Crystal, Symmetry, Case, Functional, Result
monoclinic PtCs2P2, "C2/c, No. 15", "carbon on the phosphorus site (C_P), 1 in 12", MACE-MPA-0 (machine-learned potential), substitution energy 2.67 eV
Hf2WAl3, R-3m, "Si substituting for Al, 1 in 12", GGA-PBEsol, density of states within about 0.4 eV of the Fermi energy 0.625 states/eV per atom
tetragonal ordered InP0.75As0.25, "P-4m2, No. 115", "neutral arsenic vacancy (V_As), 32-atom cell, from the pure elements", GGA-PBEsol, E_f 2.47 eV
tetragonal MnCrCaP2, "I-4m2, No. 119", "strontium on the calcium site (Sr_Ca), 1 in 5", PBEsol+DMFT, maximum PM-phase persistent d-shell moment 1.566 Bohr magnetons; instantaneous d-shell moment (maximum over sites) 2.382 Bohr magnetons